Computed values

aluminum zirconium titanium nitride Al₇ZrTi₈N₁₆ [P1̄], (312) surface plane by r2SCAN → E_surf 1.5 J/m^2